DFT results

Q: What does RPA on RPBE's orbitals, for r2SCAN+rVV10's lowest face give for YTaC2 in R-3m?
A: The RPA surface energy is 1.56 J/m2.

Q: What does r²SCAN give for the (310) surface of Y₂In₃ in P4/mbm, tetragonal?
A: The γ_surf is 0.95 J/m2.

Task: estimate the r²SCAN result for the (112̄0) surface of ZrAgIn in P6̄m2, hexagonal (slab: large).
Answer: r²SCAN ΔE_ads(F) -2.445 eV

Q: What does r²SCAN give for ZrNbB₂ in Amm2, orthorhombic?
A: The atomic volume is 12.4 Å3/atom.

Q: What does r2SCAN+U give for Mn24GeSi7O32F16 in Cm?
A: The mass per unit volume is 4.11 g/cm^3 and the energy above the convex hull of competing phases is -2 meV per atom.

Q: What does r²SCAN give for ThS in Fm3̄m, cubic?
A: The mass per unit volume is 9.35 g/cm^3, the energy above the convex hull of competing phases is -123 meV per atom, the energy of cohesion is 6.46 eV/atom and the DOS at E_F is 0.63 per eV per atom.
Experimentally, it has a density of 9.56 g/cm³ (NaCl type, X-ray density, X-ray diffraction) and a cohesive energy of 6.55 eV per atom (heat of atomization).

Task: estimate the HSE result for Ca₃Al₂O₆ in I4/mmm, tetragonal.
Answer: calculated E_g (direct) 4.41 eV, mass per unit volume 3.55 g/cm^3 and energy above the convex hull of competing phases 54 meV per atom
Experiment gives Ca3Al2O6 (Pa-3) a density of 3.038 g/cm³.

Task: estimate the r²SCAN result for SrZr₃O in Cmcm, orthorhombic.
Answer: ΔE_f -0.96 eV/atom

Task: estimate the r2SCAN+rVV10 result for the (211) surface of HgCd3Se4 in P-43m.
Answer: γ_surf 0.50 J/m2

Task: estimate the the study of adsorption in HSE06 (starting from r2SCAN+rVV10's structures) result for the (201̄) surface of Cu₂TiSe₃ in C2/m, monoclinic.
Answer: oxygen adsorption energy calculated with the HSE06 hybrid functional 1.16 eV, sulfur adsorption energy calculated with the HSE06 hybrid functional 1.01 eV and E_ads(O) − E_ads(S) (HSE06) 0.14 eV

Task: estimate the r²SCAN result for the (100) surface of LaPt₂Al₃ in C2/m, monoclinic.
Answer: γ_surf 1.37 J/m2

Task: estimate the r²SCAN result for the (112) surface of La2TiPd9 in P4/mmm.
Answer: work function φ 3.67 eV

Task: estimate the HSE result for Tl2Sn2S3 in C2/c.
Answer: calculated energy gap 1.08 eV

Task: estimate the HSE result for LaAlO₃ in Imma, orthorhombic.
Answer: calculated energy gap 5.13 eV
As measured, LaAlO3 (perovskite, R-3c) has a band gap of 5.6 eV.

Task: estimate the r2SCAN+rVV10 result for Cd₃Zn₂TeSe₄ in Imm2, orthorhombic.
Answer: shallow-donor binding energy in the hydrogenic effective-mass approximation 13.7 meV, effective donor Bohr radius a_D 51.3 angstrom and static permittivity ε_s in the screened Coulomb potential of a point charge 10.2

Task: estimate the r2SCAN+rVV10 result for a Cu interstitial (Cuᵢ) in ordered MgTe₀.₇₅S₀.₂₅ in Pmm2, orthorhombic (remark: may include the filling of a band).
Answer: interstitial copper binding energy -2.56 eV